{"compound": "TiN(001)/GaN(10−10) (wurtzite structure)", "method": "r²SCAN+rVV10", "remark": "this method failed its lab check", "W_sep [J/m^2]": 1.34, "work of adhesion (limited to the metal's work of cohesion) [J/m^2]": 1.34, "contact angle θ [°]": 104}
{"compound": "P6422 TaSi2(10-11) on Fm-3m Cu(100)", "method": "r²SCAN+rVV10", "W_sep [J/m^2]": 3.22, "shortest film–substrate distance [Å]": 2.26, "interfacial contact potential [eV]": -0.01}
{"compound": "ZnSnP2(100) on AlGaAs2(001) [zincblende (100)], lattice match 2", "method": "r²SCAN+rVV10", "W_sep [J/m^2]": 2.42, "shortest cross-interface distance d_min [Å]": 2.37, "interface dipole [eV]": -0.61}
{"compound": "P-6m2 WN(10-10) on P21/m HfSe3(001)", "method": "r²SCAN+rVV10", "remark": "this method failed a lab check: work of separation", "W_sep [J/m^2]": 0.39}